| Compound | Case | Functional | Remark | Result |
|---|---|---|---|---|
| InGaZnO₄ (amorphous) | O atom (bonded to 2 In and 1 Ga; 3.99 Å from the defect) at an O vacancy (charge 0; the missing O was bonded to 1 Ga and 3 Zn; nearest metals Ga at 1.5 Å, Zn at 1.5 Å, Zn at 2.6 Å, Zn at 2.7 Å and Ga at 3.6 Å) | LAK on r²SCAN geometries | such values missed their lab check; a learned potential made the glass | quadrupole coupling C_Q of ¹⁷O 5.07 MHz |
| Ga₂O₃ (amorphous) | O atom (bonded to 3 Ga; 2.92 Å from the defect) at an O vacancy (charge 0; the missing O was bonded to 3 Ga; nearest metals Ga at 1.2 Å, Ga at 1.9 Å, Ga at 2.5 Å, Ga at 3.3 Å and Ga at 3.4 Å) | r2SCAN | such values missed their lab check; a learned potential made the glass; includes a lasting rearrangement of the glass | quadrupole coupling C_Q of ¹⁷O 5.39 MHz; field-gradient asymmetry η 0.65 |
| amorphous In-Ga-Zn-O (In:Ga:Zn = 2:2:1) | O atom (bonded to 3 In and 1 Ga at 1.97 to 2.33 Å), sample 6, generated by quenching, no defect introduced | HSE06 on r²SCAN geometries | such values missed their lab check; a learned potential made the glass | quadrupole coupling C_Q of ¹⁷O -2.46 MHz |
| amorphous In-Ga-Zn-O (In:Ga:Zn = 4:2:3) | O atom (bonded to 3 In and 1 Zn; 3.81 Å from the defect) at an O vacancy (charge 0; the missing O was bonded to 1 In, 1 Ga and 1 Zn; nearest metals Ga at 1.6 Å, Zn at 1.7 Å, In at 2.3 Å, In at 3.0 Å and Zn at 3.1 Å) | HSE06 on r²SCAN geometries | such values missed their lab check; a learned potential made the glass | quadrupole coupling C_Q of ¹⁷O 4.38 MHz |
| amorphous In-Ga-Zn oxide (In:Ga:Zn = 5:1:6) | O atom (bonded to 2 In and 2 Zn; 3.71 Å from the defect) at interstitial H (charge +1; as a hydroxyl; nearest metals Zn at 2.3 Å, In at 2.4 Å, In at 2.5 Å, Zn at 2.6 Å and In at 3.0 Å) | r2SCAN | such values missed their lab check; a learned potential made the glass | quadrupole coupling C_Q of ¹⁷O 1.46 MHz; field-gradient asymmetry η 0.10 |
| amorphous In-Ga-Zn-O (In:Ga:Zn = 2:1:2) | O atom (bonded to 2 In and 1 Zn at 1.88 to 2.17 Å), sample 1, generated by quenching, no defect introduced | LAK on r²SCAN geometries | such values missed their lab check; a learned potential made the glass | quadrupole coupling C_Q of ¹⁷O 2.60 MHz |
| amorphous In-Ga-Zn-O (In:Ga:Zn = 3:1:2) | O atom (of a hydroxyl; neighbours Zn at 2.14 Å (which has 5 O), In at 2.15 Å (6 O), In at 2.57 Å (6 O); H at 0.979 Å; 0.98 Å from the defect) at interstitial H (charge +1; as a hydroxyl; nearest metals Zn at 2.4 Å, In at 2.5 Å, In at 2.7 Å, Ga at 3.0 Å and In at 3.0 Å) | LAK on r²SCAN geometries | such values missed their lab check; a learned potential made the glass | quadrupole coupling C_Q of ¹⁷O -5.42 MHz; field-gradient asymmetry η 0.29 |
| amorphous In-Ga-Zn-O (In:Ga:Zn = 3:2:1) | O atom (bonded to 2 In and 1 Ga at 1.81 to 2.15 Å) (the lower in coupling of 2 such), sample 1, generated by quenching, no defect introduced | LAK on r²SCAN geometries | such values missed their lab check; a learned potential made the glass | quadrupole coupling C_Q of ¹⁷O 3.88 MHz |